Calculated properties

Formula & Symmetry & Theory & Remark & Result & measured \\
\hline
Co2Ga5Ge & C2/m & r²SCAN & - & maximum local moment m_max 0.16 Bohr magnetons; saturation magnetisation μ_0M_s 0.03 T; unsigned degree of spin polarisation at EF 14 %; energy gain of the FM state over the most stable alternative spin configuration 0.0 meV per magnetic atom & - \\
Ce2Ta5O9 & #123 & GGA-PBE & - & maximum local moment m_max 1.22 Bohr magnetons; saturation magnetisation μ_0M_s 0.15 T; unsigned degree of spin polarisation at EF 78 %; energy gain of the FM state over the most stable alternative spin configuration 27 meV per magnetic atom & - \\
MgMnPN3 & #9 & r2SCAN+rVV10 & - & maximum local moment m_max 3.85 Bohr magnetons; saturation magnetisation μ_0M_s 0.00 T; energy gain of the FM state over the most stable alternative spin configuration -145.7 meV per magnetic atom & - \\
Fe2Pd3Pt3 & Pmmm & r²SCAN & the magnetic order is undecided & maximum local moment m_max 3.57 Bohr magnetons; saturation magnetisation μ_0M_s 0.94 T; unsigned degree of spin polarisation at EF 44 %; energy gain of the FM state over the most stable alternative spin configuration 2 meV per magnetic atom & - \\
Co4NiPt & #11 & r²SCAN & - & maximum local moment m_max 2.07 Bohr magnetons; unsigned degree of spin polarisation at EF 51 %; energy gain of the FM state over the most stable alternative spin configuration 90 meV per magnetic atom & - \\
CsMgNpS3 & #63 & r²SCAN & - & maximum local moment m_max 3.68 Bohr magnetons; saturation magnetisation μ_0M_s 0.26 T; energy gain of the FM state over the most stable alternative spin configuration 3 meV per magnetic atom & - \\
CuPtF6 & #2 & GGA-PBE & - & maximum local moment m_max 0.65 Bohr magnetons; saturation magnetisation μ_0M_s 0.11 T; energy gain of the FM state over the most stable alternative spin configuration 2 meV per magnetic atom & - \\
V2O3 & #60 & r2SCAN+U & the magnetic order is undecided & maximum local moment m_max 1.55 Bohr magnetons; saturation magnetisation μ_0M_s 0.95 T; energy gain of the FM state over the most stable alternative spin configuration -0.1 meV per magnetic atom & V2O3 (phase not stated): ordered moment = 1.2 μB (for V, antiferromagnetic insulating phase) \\
Ni2SbF6 & #162 & r2SCAN+rVV10 & - & maximum local moment m_max 1.54 Bohr magnetons; saturation magnetisation μ_0M_s 0.29 T; unsigned degree of spin polarisation at EF 100 %; energy gain of the FM state over the most stable alternative spin configuration 53 meV per magnetic atom & - \\
CsFe3Sb5 & #191 & r²SCAN & the magnetic order is undecided & maximum local moment m_max 2.74 Bohr magnetons; saturation magnetisation μ_0M_s 0.38 T; unsigned degree of spin polarisation at EF 41 %; energy gain of the FM state over the most stable alternative spin configuration 2 meV per magnetic atom & - \\
CuFe2O4 & #82 & r²SCAN & - & maximum local moment m_max 3.51 Bohr magnetons; saturation magnetisation μ_0M_s 0.13 T; energy gain of the FM state over the most stable alternative spin configuration -221 meV per magnetic atom & CuFe2O4 (phase not stated): saturation magnetisation = 0.17 T (298 K) \\
Mg2Co & #140 & GGA-PBE & - & maximum local moment m_max 1.15 Bohr magnetons; saturation magnetisation μ_0M_s 0.23 T; unsigned degree of spin polarisation at EF 12 %; energy gain of the FM state over the most stable alternative spin configuration 18 meV per magnetic atom & - \\
LiFeSe2 & #7 & r2SCAN+rVV10 & - & maximum local moment m_max 3.50 Bohr magnetons; saturation magnetisation μ_0M_s 0.00 T; energy gain of the FM state over the most stable alternative spin configuration -249 meV per magnetic atom & - \\
YMnNi & #63 & r²SCAN & - & maximum local moment m_max 3.52 Bohr magnetons; saturation magnetisation μ_0M_s 0.76 T; unsigned degree of spin polarisation at EF 43 %; energy gain of the FM state over the most stable alternative spin configuration 25 meV per magnetic atom & - \\
Rb2CrBr4 & #123 & r2SCAN+U & - & maximum local moment m_max 3.53 Bohr magnetons; saturation magnetisation μ_0M_s 0.00 T; energy gain of the FM state over the most stable alternative spin configuration -9 meV per magnetic atom & - \\
Hf2CoCuGa2 & #156 & r²SCAN & - & maximum local moment m_max 1.20 Bohr magnetons; saturation magnetisation μ_0M_s 0.00 T; unsigned degree of spin polarisation at EF 0.0 %; energy gain of the FM state over the most stable alternative spin configuration -49 meV per magnetic atom & - \\
HfCo2Be & Fm-3m & r²SCAN & - & maximum local moment m_max 0.80 Bohr magnetons; saturation magnetisation μ_0M_s 0.00 T; unsigned degree of spin polarisation at EF 0.0 %; energy gain of the FM state over the most stable alternative spin configuration -7 meV per magnetic atom & - \\
FeAlCl6 & #146 & r2SCAN+rVV10 & - & maximum local moment m_max 3.96 Bohr magnetons; saturation magnetisation μ_0M_s 0.00 T; energy gain of the FM state over the most stable alternative spin configuration -7 meV per magnetic atom & - \\
Mn3Co2RuAs3 & #38 & r²SCAN & - & maximum local moment m_max 3.75 Bohr magnetons; saturation magnetisation μ_0M_s 1.19 T; unsigned degree of spin polarisation at EF 13 %; energy gain of the FM state over the most stable alternative spin configuration 8 meV per magnetic atom & - \\
MoPt2Al7 & I4/mmm & r²SCAN & - & maximum local moment m_max 0.79 Bohr magnetons; saturation magnetisation μ_0M_s 0.00 T; unsigned degree of spin polarisation at EF 0.0 %; energy gain of the FM state over the most stable alternative spin configuration -3 meV per magnetic atom & - \\
BiCuCr2O6 & #44 & r²SCAN & - & maximum local moment m_max 2.09 Bohr magnetons; saturation magnetisation μ_0M_s 0.45 T; unsigned degree of spin polarisation at EF 100 %; energy gain of the FM state over the most stable alternative spin configuration 57 meV per magnetic atom & - \\
Co2FeO4 & #166 & r²SCAN & - & maximum local moment m_max 3.51 Bohr magnetons; saturation magnetisation μ_0M_s 0.00 T; unsigned degree of spin polarisation at EF 100 %; energy gain of the FM state over the most stable alternative spin configuration -70 meV per magnetic atom & Co2FeO4 (spinel, Fd-3m): saturation moment per atom = 0.14 μB (0 K) \\
MnFe3B4 & #26 & GGA-PBE & - & maximum local moment m_max 1.81 Bohr magnetons; saturation magnetisation μ_0M_s 0.98 T; unsigned degree of spin polarisation at EF 61 %; energy gain of the FM state over the most stable alternative spin configuration 9 meV per magnetic atom & - \\
ScTiVMoC4 & #156 & r²SCAN & - & maximum local moment m_max 0.29 Bohr magnetons; saturation magnetisation μ_0M_s 0.00 T; unsigned degree of spin polarisation at EF 0.0 %; energy gain of the FM state over the most stable alternative spin configuration -2 meV per magnetic atom & - \\
CeCrOsO6 & #33 & r2SCAN+U & - & maximum local moment m_max 2.25 Bohr magnetons; saturation magnetisation μ_0M_s 0.00 T & - \\
V7O8 & I-42m & r2SCAN+U & the magnetic order is undecided & maximum local moment m_max 2.05 Bohr magnetons; saturation magnetisation μ_0M_s 0.00 T; unsigned degree of spin polarisation at EF 0.0 %; energy gain of the FM state over the most stable alternative spin configuration -227.4 meV per magnetic atom & - \\
NaFe2O3 & #12 & r2SCAN+U & - & maximum local moment m_max 3.91 Bohr magnetons; saturation magnetisation μ_0M_s 0.18 T; energy gain of the FM state over the most stable alternative spin configuration -57 meV per magnetic atom & - \\
CrWO3F3 & #146 & r2SCAN+U & - & maximum local moment m_max 2.36 Bohr magnetons; saturation magnetisation μ_0M_s 0.00 T; energy gain of the FM state over the most stable alternative spin configuration -4 meV per magnetic atom & - \\
AgPd2F6 & #136 & r²SCAN & - & maximum local moment m_max 1.30 Bohr magnetons; saturation magnetisation μ_0M_s 0.09 T; unsigned degree of spin polarisation at EF 100 %; energy gain of the FM state over the most stable alternative spin configuration -68.3 meV per magnetic atom & - \\
Mn3Fe3BP2 & #189 & r²SCAN & - & maximum local moment m_max 2.95 Bohr magnetons; saturation magnetisation μ_0M_s 1.72 T; unsigned degree of spin polarisation at EF 48 %; energy gain of the FM state over the most stable alternative spin configuration 35.7 meV per magnetic atom & - \\
Ti6WSi & #200 & r²SCAN & - & maximum local moment m_max 0.53 Bohr magnetons; saturation magnetisation μ_0M_s 0.41 T; unsigned degree of spin polarisation at EF 8 %; energy gain of the FM state over the most stable alternative spin configuration 9 meV per magnetic atom & - \\
schreibersite (Fe2NiP) & - & GGA-PBE & - & maximum local moment m_max 2.23 Bohr magnetons; saturation magnetisation μ_0M_s 1.00 T; unsigned degree of spin polarisation at EF 31 %; energy gain of the FM state over the most stable alternative spin configuration 42 meV per magnetic atom & - \\